First-principles data

In3Al2NSb4 in R3m by PBEsol => average volume per atom 28.2 Å3/atom
Au4Sn2Se3STe2 in P1 by PBEsol => average volume per atom 26.8 Å3/atom